First-principles data

We ran PBEsol on a 2D form of titanium(IV) selenide (remark: without LO-TO splitting) and found that its highest zone-center phonon is 309 cm⁻¹.